First-principles data

HSE06 (our DFT code, unrelaxed) predicts that sample 4 of the a-Ti0.50(Si,Ge)0.50/Si0.5Ge0.5 contact stack with P in place of Ge in the film (site 3, coordination shell of 4 Ti, 2 Ge and 1 Si) has a segregation energy E_seg from the bulk of -1.23 eV and a ΔSBH for electrons of -0.00945 eV.

r2SCAN (VASP, relaxed) predicts that In for Si in plane 2 (site 4, with 4 Si as neighbours) at a contact of amorphous Ti0.50Si0.50 on Si, sample 24 has a segregation energy E_seg from the bulk of -0.64 eV, a ΔSBH for electrons of 0.399 eV and a volume expansion caused by the dopant of 6.66 Å3.

HSE06 with spin–orbit coupling gives Ga for Si in plane 3 (site 2, with 1 Ge and 3 Si as neighbours) at a contact of amorphous Ti0.50(Si,Ge)0.50 on Si0.5Ge0.5, sample 13 a segregation energy E_seg from the bulk of -0.608 eV and a ΔSBH for electrons of 0.327 eV.

r2SCAN (VASP, relaxed) gives Sb for Si in plane 2 (site 2, with 2 Ge and 2 Si as neighbours) at a contact of amorphous Ti0.50(Si,Ge)0.50 on Si0.5Ge0.5, wide sample 7 a segregation energy E_seg from the bulk of -0.812 eV, a ΔSBH for electrons of -0.139 eV and a volume expansion caused by the dopant of 9.35 Å3.

r2SCAN (VASP, unrelaxed) gives Sb for Si in plane 4 (site 1, with 4 Si as neighbours) at a contact of amorphous Zr0.50Si0.50 on Si, sample 2 a segregation energy E_seg from the bulk of -0.215 eV and a ΔSBH for electrons of -0.639 eV.

PET-MAD (a learned potential, unrelaxed) predicts that S for Si in plane 3 (site 1, with 4 Si as neighbours) at a contact of amorphous Ti0.50Si0.50 on Si, sample 11 has a segregation energy E_seg from the bulk of -0.687 eV.

r2SCAN (VASP, relaxed, spin orbit: False) predicts that tin incorporated in the film on the silicon site surrounded by 7 titanium and 2 silicon atoms (site 11) in sample 17 of silicon contacted with amorphous Ti0.50Si0.50 has a segregation energy E_seg from the bulk of 1.07 eV, a ΔSBH for electrons of 0.022 eV and a volume expansion caused by the dopant of 7.01 Å3.

HSE06 with spin–orbit coupling gives aluminum incorporated in the film on the silicon site surrounded by 5 titanium and 3 silicon atoms (site 5) in sample 1 of silicon contacted with amorphous Ti0.50Si0.50 a segregation energy E_seg from the bulk of -1.22 eV and a ΔSBH for electrons of -0.0377 eV.

PET-MAD (a learned potential, unrelaxed) gives sample 15 of the Si0.5Ge0.5/amorphous Ti0.50(Si,Ge)0.50 junction with S in place of Si at film site 1 (neighboring atoms: 3 Ge and 2 Si) a segregation energy E_seg from the bulk of -1.12 eV.

PET-MAD (a learned potential, unrelaxed) gives As_Si at the a-Ti0.50Si0.50/Si contact (plane 2, site 1, 4 Si neighbours, wide sample 7) a segregation energy E_seg from the bulk of -0.0677 eV.

r2SCAN (VASP, relaxed) predicts that gallium incorporated in the film on the silicon site surrounded by 7 titanium and 1 silicon atoms (site 7) in sample 15 of silicon contacted with amorphous Ti0.50Si0.50 has a segregation energy E_seg from the bulk of -0.776 eV, a ΔSBH for electrons of 0.00451 eV and a volume expansion caused by the dopant of 1.65 Å3.

HSE06 with spin–orbit coupling gives a-Ti0.50Si0.50/Si interface model 10 with B_Si in plane 3 (site 1, 4 Si in the first shell) a segregation energy E_seg from the bulk of -0.856 eV and a ΔSBH for electrons of 0.679 eV.

PET-MAD (a learned potential, unrelaxed) predicts that sample 3 of germanium contacted by amorphous Ni0.50Ge0.50 with the Ge atom at site 4 of plane 1 (adjacent to 2 Ni and 2 Ge) replaced by In has a segregation energy E_seg from the bulk of 0.0102 eV.

PET-MAD (a learned potential, unrelaxed) predicts that As for Ge in the film (site 3, with 1 Ti and 3 Ge as neighbours) at a contact of amorphous Ti0.50(Si,Ge)0.50 on Si0.5Ge0.5, sample 11 has a segregation energy E_seg from the bulk of -0.656 eV.

r2SCAN (VASP, relaxed) predicts that Se for Si in plane 4 (site 1, with 1 Ge and 3 Si as neighbours) at a contact of amorphous Ti0.33(Si,Ge)0.67 on Si0.5Ge0.5, sample 4 has a segregation energy E_seg from the bulk of -0.258 eV, a ΔSBH for electrons of -0.440 eV and a volume expansion caused by the dopant of 9.28 Å3.

HSE06 with spin–orbit coupling predicts that B for Si in plane 5 (site 1, with 1 Ge and 3 Si as neighbours) at a contact of amorphous Ti0.33(Si,Ge)0.67 on Si0.5Ge0.5, sample 4 has a segregation energy E_seg from the bulk of -0.519 eV and a ΔSBH for electrons of 1.01 eV.

r2SCAN (VASP, relaxed) predicts that a-Ti0.50Si0.50/Si interface model 14 with Se_Si in plane 2 (site 1, 4 Si in the first shell) has a segregation energy E_seg from the bulk of -1.45 eV, a ΔSBH for electrons of -0.0625 eV and a volume expansion caused by the dopant of -3.22 Å3.

r2SCAN (VASP, relaxed) predicts that the Al-for-Si substitution in layer 5 of a-Ti0.33(Si,Ge)0.67/Si0.5Ge0.5 interface sample 3 (site 1, NN: 2 Ge + 2 Si) has a segregation energy E_seg from the bulk of 0.011 eV, a ΔSBH for electrons of 1.16 eV and a volume expansion caused by the dopant of 2.65 Å3.

PET-MAD (a learned potential, unrelaxed) gives B for Si in plane 2 (site 2, with 4 Si as neighbours) at a contact of amorphous Zr0.50Si0.50 on Si, sample 1 a segregation energy E_seg from the bulk of 0.116 eV.

r2SCAN (our DFT code, on VASP's structure) predicts that the C-doped a-Ti0.50(Si,Ge)0.50/Si0.5Ge0.5 interface (sample 9, dopant on Si site 2 in layer 1, coordination 1 Ti + 2 Ge + 2 Si) has a segregation energy E_seg from the bulk of 0.139 eV and a ΔSBH for electrons of 0.116 eV.

r2SCAN (VASP, relaxed) predicts that sample 2 of silicon contacted by amorphous Co0.50Si0.50 with the Si atom at site 1 of plane 1 (adjacent to 1 Co and 3 Si) replaced by Se has a segregation energy E_seg from the bulk of -1.49 eV, a ΔSBH for electrons of -0.413 eV and a volume expansion caused by the dopant of 6.20 Å3.

PET-MAD (a learned potential, unrelaxed) gives interstitial P in the amorphous film of an a-Ti0.50Si0.50/Si contact (site 2, 1 Ti and 4 Si neighbors, sample 1) a segregation energy E_seg from the bulk of 2.31 eV.

PET-MAD (a learned potential, unrelaxed) gives C for Si in the film (site 1, with 1 Ti and 3 Si as neighbours) at a contact of amorphous Ti0.50Si0.50 on Si, sample 4 a segregation energy E_seg from the bulk of -0.35 eV.

HSE06 with spin–orbit coupling predicts that antimony incorporated in the film on the silicon site surrounded by 6 molybdenum and 2 silicon atoms (site 9) in sample 2 of silicon contacted with amorphous Mo0.33Si0.67 has a segregation energy E_seg from the bulk of 0.154 eV and a ΔSBH for electrons of 0.074 eV.

r2SCAN (VASP, relaxed, force limit: 0.01) gives the Sn-on-Ge defect in atomic layer 2 (site 5, next to 3 Ge and 1 Si atoms) of the Si0.5Ge0.5/amorphous Ti0.50(Si,Ge)0.50 junction, wide sample 9 a segregation energy E_seg from the bulk of -0.506 eV, a ΔSBH for electrons of -0.0608 eV and a volume expansion caused by the dopant of -2.73 Å3.

PET-MAD (a learned potential, unrelaxed) predicts that the indium interstitial at site 3, surrounded by 3 Ge and 3 Si atoms, in an amorphous Ti0.50(Si,Ge)0.50 contact layer on Si0.5Ge0.5 (sample 11) has a segregation energy E_seg from the bulk of 0.194 eV.

PET-MAD (a learned potential, unrelaxed) gives Al for Ge in plane 1 (site 4, with 2 Ni and 2 Ge as neighbours) at a contact of amorphous Ni0.50Ge0.50 on Ge, sample 3 a segregation energy E_seg from the bulk of -0.15 eV.